compound & space group & case & functional & result \\
\hline
alpha-Sr$_2$CrO$_4$(001) slab & - & 19.1 Å film & GGA-PBE & mean distance to the closest neighbouring atom 2.115 Å; film thickness (nucleus to nucleus) 16.70 Å; closest atom–atom distance 1.904 Å \\
orthorhombic Ge2 Nb1 Ti1(010) slab & No. 65 & 4.7 Å film & GGA-PBEsol & mean distance to the closest neighbouring atom 2.607 Å; film thickness (nucleus to nucleus) 2.323 Å; closest atom–atom distance 2.592 Å \\
Y2Sc2InN5 & C2/m & (100) surface, 14.4 Å film & GGA-PBE & mean distance to the closest neighbouring atom 2.211 Å; film thickness (nucleus to nucleus) 13.03 Å; closest atom–atom distance 2.017 Å \\
O2 Ti1 & - & thin (110)-oriented layer, about 13 Å thick, with S for the outermost O & DFT-LDA & mean distance to the closest neighbouring atom 1.931 Å; thickness d from the bottommost to the topmost atom 13.67 Å; nearest-neighbour distance from a substitution site to the rest of the slab 2.336 Å \\
hcp Cu(0001) slab & - & 12.6 Å film & GGA-PBE & mean distance to the closest neighbouring atom 2.567 Å; film thickness (nucleus to nucleus) 10.47 Å; closest atom–atom distance 2.564 Å \\
tetragonal Ir2 Pd1(100) slab & No. 139 & 6.9 Å film & GGA-PBE & mean distance to the closest neighbouring atom 2.636 Å; film thickness (nucleus to nucleus) 5.449 Å; closest atom–atom distance 2.594 Å \\
rhombohedral ordered Sc$_{0.5}$In$_{0.5}$N(11$\bar{2}$0) slab & No. 166 & 6.6 Å film & GGA-PBE & mean distance to the closest neighbouring atom 2.134 Å; film thickness (nucleus to nucleus) 4.800 Å; closest atom–atom distance 2.076 Å \\
Ni2CuAl3 & Cmmm & (010) surface, 12.3 Å film & GGA-PBEsol & mean distance to the closest neighbouring atom 2.463 Å; film thickness (nucleus to nucleus) 10.54 Å; closest atom–atom distance 2.405 Å \\
Al2AsSb & R3m & (11-20) surface, 6.2 Å film & DFT-LDA & mean distance to the closest neighbouring atom 2.481 Å; film thickness (nucleus to nucleus) 4.852 Å; closest atom–atom distance 2.410 Å \\
orthorhombic Al1 In2 P3(010) slab & No. 44 & 6.1 Å film & GGA-PBEsol & mean distance to the closest neighbouring atom 2.438 Å; film thickness (nucleus to nucleus) 4.309 Å; closest atom–atom distance 2.403 Å \\
zinc-blende InSb & F-43m & (110) surface, 4.7 Å film & GGA-PBE & mean distance to the closest neighbouring atom 2.825 Å; film thickness (nucleus to nucleus) 2.989 Å; closest atom–atom distance 2.825 Å \\
hexagonal Ca1 In2(11$\bar{2}$0) slab & No. 194 & 7.3 Å film & GGA-PBEsol & mean distance to the closest neighbouring atom 3.081 Å; film thickness (nucleus to nucleus) 5.234 Å; closest atom–atom distance 2.942 Å \\
cubic Al1 Co1 Ni1(110) slab & No. 216 & 7.8 Å film & GGA-PBE & mean distance to the closest neighbouring atom 2.320 Å; film thickness (nucleus to nucleus) 6.133 Å; closest atom–atom distance 2.280 Å \\
AuAg3 & C2/m & (001) surface, 4.9 Å film & DFT-LDA & mean distance to the closest neighbouring atom 2.721 Å; film thickness (nucleus to nucleus) 3.734 Å; closest atom–atom distance 2.703 Å \\
Al1 As1 & - & thin (110)-oriented layer, about 14 Å thick, with Sb for the outermost As & r²SCAN & mean distance to the closest neighbouring atom 2.462 Å; thickness d from the bottommost to the topmost atom 13.05 Å; nearest-neighbour distance from a substitution site to the rest of the slab 2.573 Å \\
rhombohedral Al4 Ti1(11$\bar{2}$0) slab & No. 166 & 5.9 Å film & GGA-PBE & mean distance to the closest neighbouring atom 2.737 Å; film thickness (nucleus to nucleus) 4.229 Å; closest atom–atom distance 2.721 Å \\